Calculated properties

When a neutral Zn vacancy (site 2 of 6) in Zn<sub>6</sub>S<sub>5</sub>Se [P3m1] (supercell size: 36 atoms, reference: pure elements) is calculated with PET-OMat-S (machine-learned potential), the formation energy is 2.91 eV.
We ran PET-MAD-S 1.6 (machine-learned potential) on a neutral Ge vacancy (site 5 of 6) in SnGe<sub>3</sub> [P3m1] (32-atom cell, Ge-rich growth conditions) (remark: doubtful: a label or description may not fit the structure that was computed) and found that its formation energy is 2.27 eV.
When a neutral O vacancy in wurtzite MgO (36-atom cell, Mg-rich growth conditions) is calculated with DFT (PBEsol) (remark: doubtful: it includes the strain energy of another functional's geometry), the formation energy is 0.80 eV.
We ran DFT (PBEsol) on a neutral Hg-on-Pb antisite in Ti<sub>4</sub>HgPbC<sub>2</sub> [P-6m2] (supercell size: 32 atoms, reference: pure elements) and found that its formation energy is -0.39 eV.
When a neutral F vacancy (site 1 of 4) in hexagonal tungsten bronze-type AlF<sub>3</sub> (24-atom cell, F-rich growth conditions) is calculated with SevenNet-0 (machine-learned potential), the formation energy is 5.95 eV.
When the neutral Bi self-interstitial in Ge<sub>2</sub>BiSbTe<sub>5</sub> [P1] (supercell size: 36 atoms, reference: pure elements) is calculated with DFT-LDA (remark: doubtful: it includes the strain energy of another functional's geometry), the formation energy is 0.01 eV.
We ran SevenNet-0 (machine-learned potential) on a neutral W vacancy in vacancy-ordered double perovskite Rb2WCl6 [Fm-3m] (36-atom cell, from the pure elements) and found that its formation energy is 4.09 eV.
When a neutral S vacancy defect (site 4 of 4) in Nb1 Re1 S8 W2 [Pmm2] (24-atom supercell, referenced to the pure elements) is calculated with rev-vdW-DF2, the formation energy is 3.45 eV.